## Ag2Os2Hf3 in I4/mmm
DFT (PBEsol) results
compression modulus: 186 GPa

## Pr7O8Te2 in R-3m
r2SCAN+D4 results
compression modulus: 108 GPa

## MgCo2Al6O12 in I41/amd
r2SCAN+U results
compression modulus: 208 GPa

## HfY2N3 in R-3m
r2SCAN meta-GGA results
compression modulus: 203 GPa

## BiGa4In12P15 in I-43m
r2SCAN meta-GGA results
compression modulus: 69 GPa

## AgBa2Li2AsTe2 in P-3m1
r2SCAN+rVV10 results
compression modulus: 38 GPa

## Bi2Ba3Se6 in C2/m
r2SCAN+rVV10 results
compression modulus: 42 GPa

## Zr3CaC2N2 in R-3m
r2SCAN meta-GGA results
compression modulus: 199 GPa